Computed values

orthorhombic WZn₃N₄ [#31] / BSE on r2SCAN / linear dichroism of the N K edge 1.38 Mb / depth of the N K edge's first peak under the conduction band by the Bethe-Salpeter equation 1.0 eV
orthorhombic HoO₄N [#39] / BSE on r2SCAN / linear dichroism of the N K edge 15.62 Mb / depth of the N K edge's first peak under the conduction band by the Bethe-Salpeter equation 6.1 eV